Calculated properties

crystal  system  theory  nearest-neighbour distance d$_{NN}$ of Ca (neighbour: Te), charge -1 [Å]  off-center displacement of Ca (charge state -1) [Å]
α-antimony(III) telluride  Ca$_{Sb}$ defect  DD-RSH-CAM  3.14  0.07